RPBE//r2SCAN+rVV10 run on Si(100)(2×1) with two H atoms per dimer (one on each Si), etch step H2O2(g) → H2O (near the surface, with no covalent bond to it) + O (on the site's neighbour Si and the site's own Si), with the surface's Si-Si (the named bond) parted (the first reaction of H2O2 near the Si-Si back bond of (*Si)2(*SiH)Si(OH)), computational cell spanning 1.18 nm² in the surface plane (remark: not checked against measurements) finished: reactant adsorption energy (negative if bound) = -0.03 eV, E(product) − E(separated reactants) = -4.31 eV
optB86b-vdW on r2SCAN geometries run on titanium diboride [No. 191], interstitial Li diffusion (remark: not checked against measurements; may not be converged with the cell's size) finished: transition-state solution energy of Li, highest saddle, vs. elemental bulk Li = 6.54 eV